{"compound": "methylated amorphous SiO2 with 2.8 Si-CH3/nm² and 1.4 OH/nm² (model of SiOCH)", "system": "reaction [C4H10O3P]* + Ru(PhEt)(Et-chd) → [C4H10O3P]Ru(PhEt)* + Et-chd (Ru(PhEt)(Et-chd) = (1-ethyl-1,4-cyclohexadiene)(ethylbenzene)ruthenium) at a full inhibitor layer of butylphosphonic acid (bound by BuPO3H2 + OH* → PC4H10O3* + H2O; 0.7 per nm²), 10 Pa gas pressure, 1.45 nm² cell", "method": "transition-state theory on optB88-vdW//r²SCAN+rVV10", "remark": "not checked against measurements; from a constrained structure, not a true saddle; one patch of a glass that a learned potential made; the constraint may raise the top; the products lie above the transition state; the slab may have a lower form; with estimated vibrations", "log10 k_fwd (k_fwd in s⁻¹, adsorbed reactant) at 250 °C": -14.5}